optB88-vdW//rev-vdW-DF2 run on reaction SiCl3N(C(CH3)(NCH3))(CH3)* → Me-amd* + SiCl3* on Sc/Si-terminated ScSi(010) (axes c < a < b), Me-amd: N,N'-dimethylacetamidinate (remark: the same calculation in rev-vdW-DF2 missed its lab check; only an estimate, as no saddle converged; a reactant or product has no intact minimum) finished: apparent activation energy relative to the gas-phase reactant = -1.92 eV
LDA run on rutile TiO2 with 1 Sb for Ti and 1 N for O in 16 formula units, lowest arrangement found, stress-free, space group Fmm2, the ideal rutile cell's axes a ≤ b, single domain at 0 K and fixed strain (remark: the same calculation in r2SCAN+rVV10 missed its lab check; functionals disagree on whether it's polar; the cell is polar, so this may be a frozen ferroelectric's response; undoped rutile TiO2 comes out much too soft) finished: large-signal εr (E ∥ c, ±1 MV/cm) = 236, induced polarization along c at 1 MV/cm = 20.79 μC/cm2, stored energy density ∫E dP from 0 to 1 MV/cm along c = 8.42 J/cm³
ωB97X-D3(BJ) run on gas-phase protolysis of cyclopentadienylindium(I) with PH3 to In(PH2) + CpH finished: entropy of activation at 298 K and 1 bar (singlet pathway, from separated reactants) = -133.9 J/(mol K), ZPE contribution to ΔH‡ relative to the separated reactants on the singlet surface = -5.2 kJ mol⁻¹
harmonic transition-state theory on RPBE//rev-vdW-DF2 run on reaction TaH2(NH3)Cp2* → TaH2(NH2)Cp2* + H* on N-terminated ε-TaN(10-11) (remark: the saddle is mainly another motion than the bond's breaking) finished: log10 of the reverse rate constant in s⁻¹ at 300 °C, per site at unit coverages = -7.7
r²SCAN+rVV10 run on slab model of the tetragonal Hf0.5Zr0.5O2 (101) surface (P42/nmc, free-standing, 6 cation layers), indexing cell 3.6 × 3.6 × 5.2 Å, Hf–Zr alternating-plane order, bare faces, 2 In-for-Hf and 1 O vacancy per 45 Å² cell, dopants in the surface cation layer (remark: not checked against measurements; includes the doped film's leaving its phase) finished: average effective coordination number (ECN) of indium atoms = 4.75, average bond length around indium = 2.162 Å, average Bader charge on the indium atoms = 1.94 e, In–In nearest-neighbour separation = 3.49 Å, minimum distance between In and the oxygen vacancy = 2.41 Å, mean change of the bond vectors well away from the dopants = 0.48 Å
r2SCAN run on bare MgO(100), one impact of a neutral 50 eV Ar atom, incident along the normal, on a line that passes 1.09 Å from O at the top and 1.11 Å from Mg at the top, slab at 0 K, at the moment of the greatest force on the projectile (remark: not checked against measurements; one trajectory, not a mean) finished: potential energy referenced to the undisturbed surface and a distant projectile = 19.43 eV
rev-vdW-DF2//r²SCAN+rVV10 run on m-WO3(001), clean before modification, with 2.8 O nm⁻² converted to 2 Br each, removal of one surface atom as WO2Br2(g), 1.08 nm^2 surface supercell (remark: not checked against measurements; an upper bound) finished: energy required for removal at the least strongly held site found, any ligands being taken from the surface = 3.21 eV
G0W0@ωB97X-D3(BJ)//ωB97X-D3(BJ) run on gaseous In(SiH3)3, name: tris(silyl)indium (remark: not checked against measurements) finished: binding energy of occupied level 2 counted down from the HOMO, degenerate levels counted once = 12.4 eV, binding energy of occupied level 3 counted down from the HOMO, degenerate levels counted once = 13.1 eV, binding energy of occupied level 4 counted down from the HOMO, degenerate levels counted once = 17.5 eV, binding energy of occupied level 5 counted down from the HOMO, degenerate levels counted once = 17.9 eV, binding energy of occupied level 6 counted down from the HOMO, degenerate levels counted once = 24.4 eV
rev-vdW-DF2 run on atomic Br adsorbed on Mo(321) precovered with 6.3 Br per nm², 1.11 nm² cell (remark: this method missed its lab check on clean surfaces) finished: energy of adsorption (negative = exothermic) = -3.30 eV, ΔE_ads relative to the clean surface (positive = weaker adsorption) = 0.94 eV
harmonic transition-state theory on r²SCAN+rVV10//rev-vdW-DF2 run on reaction Ir(C2H4)2(Cp)* → Ir(C2H4)2* + (Cp)* on Ir(111) precovered with 5.6 CO per nm², cell cross-section 1.61 nm^2 (remark: the same calculation in rev-vdW-DF2 missed its lab check on clean surfaces' barriers; DFT didn't follow the whole path; may be too fast, as any rise to the separated fragments isn't counted) finished: log10 of the forward rate constant in s⁻¹ at 200 °C = 5.5, log10 of the forward rate constant in s⁻¹ at 300 °C = 6.5, log10 of the forward rate constant in s⁻¹ at 400 °C = 7.2
rev-vdW-DF2 run on MoO2Cl2* → MoOCl2* + O* step on Si-terminated Mo3Si(110) at a CH3 precoverage of 7.4 nm⁻², cell cross-section 1.35 nm^2 (remark: this method missed its lab check on clean surfaces' barriers; the surface itself rearranges; the layer rearranges into a higher form than its reference, and a lower one may exist; the layer has a lower arrangement that the search missed; the barrier may be far too high, as the path may not begin at the reactant's lowest pose; the barrier may be far too high, as the top wasn't joined to the reactant; no saddle, as the path falls straight to the products) finished: forward barrier on the proposed reaction coordinate, measured from the adsorbed reactant = 0.74 eV
r²SCAN+rVV10 on rescaled r²SCAN geometries run on Ru2Al3 (I4/mmm), He trapped at a vacancy of Ru, He next to 9 Al and 5 Ru, including the vacancy's formation, He taken from He gas, removed Ru referred to the pure element (remark: not checked against measurements) finished: E_sol (no ZPE) = 4.25 eV, solution energy with zero-point vibrational energy (ZPVE) evaluated at the r2SCAN level = 4.33 eV
rev-vdW-DF2 run on uncovered (110) face of tungsten, band of the bend of CH bonded to two C and W (mixed with the bend of CH bonded to two C and three W; C-C stretch of CH bonded to two C and W; the higher in wavenumber of 2 such; one mode per cell) at the reacting site after the step RuCp2 → Ru(C5H5)* + C5H5*, supercell cross-section 1.1 nm² (remark: such values missed their lab check in r2SCAN+rVV10; the product may have lower forms) finished: band position (harmonic approximation) = 982 cm^-1
DD-r²SCAN run on GaN, iron-lithium pair (Fe_Ga–Li_Ga), lowest formation energy configuration for each q (remark: not checked against measurements) finished: lowest diagonal component of the elastic dipole tensor in its principal axes, for charge state -1 and a Fermi level at the valence band edge (positive if it swells the crystal) = 1.6 eV, second-largest principal value of the elastic dipole tensor Pij at q = -1 with the Fermi level at the valence band edge (positive sign for expansion) = 3.4 eV, largest elastic dipole eigenvalue at charge -1, Fermi energy at the valence-band maximum (positive if the lattice expands) = 4.6 eV
PBEsol run on α-cristobalite SiO2(101) surface with 4.9 single silanol groups per nm², band of the Si-O stretch of OH bonded to Si (mixed with the bend of OH bonded to Si; motion of the slab's own bonds; the higher in wavenumber of 2 such; 2 modes per cell) at the reacting site before the step O-SiMe3* + AlMe2(OiPr) → O-AlMe(OiPr)* + SiMe4 (earlier: SiMe3(NMe2) binds at O-H and loses NMe2 as HNMe2), supercell cross-section 1.6 nm² finished: average length of the bonds undergoing the stretching vibration = 1.635 Å
r²SCAN+rVV10 run on freestanding (101)-oriented ZrO2 thin film 8 cation layers thick, cut from the ferroelectric orthorhombic Pca2_1 phase, polar direction [001], 1×2 periodicity, adsorbed F⁻ (positive face) and F substituting for lattice O (negative face), each at 3 per 74 Å² cell (remark: not checked against measurements; includes the effect of the field from its faces' net charge) finished: excess normal force per unit width per face along the 5.06 Å cell edge (positive in tension) = 1.07 N/m, absolute excess shear stress per surface along the 5.06 Å lattice vector = 0.92 N/m